Computed values

[rev-vdW-DF2] H at the transition state for diffusion into the ferromagnetic Co(0001) surface, Γ_H = 14.7 nm⁻² (7 atoms per cell), only the most weakly bound adatom displaced, between the most stable site 0–2.15 Å deep and the most stable site 2.15–4.3 Å deep: greatest distance moved by a host atom under the combined influence of the cell's H atoms = 0.27 Å, lattice distortion energy of the host per cell, induced by all H atoms together = 0.42 eV
[rev-vdW-DF2] saddle-point geometry for N migrating into the Si-terminated tetragonal WSi2(112) surface, weakest-bound N_ads of 8 per cell (9.7 atoms nm⁻²), between its minimum-energy sites on the surface and in the first 2.15 Å below, coadsorbates staying on the surface (remark: the layer reconstructs the surface, and other reconstructions may be lower; the highest saddle may be that of a move along the surface): greatest distance moved by a host atom under the combined influence of the cell's N atoms = 1.81 Å, lattice distortion energy of the host per cell, induced by all N atoms together = 5.90 eV
[rev-vdW-DF2] atomic N on the Al/Ir-terminated IrAl(110) surface, the most weakly bound atom of an adsorbed layer of 5.9 N atoms/nm² (3 per cell), with the others left on the surface, most stable site (remark: the layer reconstructs the surface, and other reconstructions may be lower; metastable, as a structure with two adatoms bonded lies lower): greatest distance moved by a host atom under the combined influence of the cell's N atoms = 1.46 Å, lattice distortion energy of the host per cell, induced by all N atoms together = 2.57 eV
[rev-vdW-DF2] hydrogen interstitial in the subsurface region of Ru(10-11), 1.5 H atoms/nm², lowest-energy site within 2.15 Å below the surface: maximum host-atom displacement = 0.05 Å, energy cost of distorting the host lattice = 0.11 eV